Computed values

1. 2H-WSe2, Cl–Cl defect pair (Cl_{Se}–Cl_{Se}), 2H polytype at the experimental lattice, D3h defect in the 0 charge state: RPBE (remark: the structure may be metastable in r2SCAN) Cl–W separation averaged over 3 neighbouring W atoms around the defect's other Cl atom 2.538 Å, mean separation of one of the defect's two chlorine atoms from 3 neighbouring tungsten atoms 2.537 Å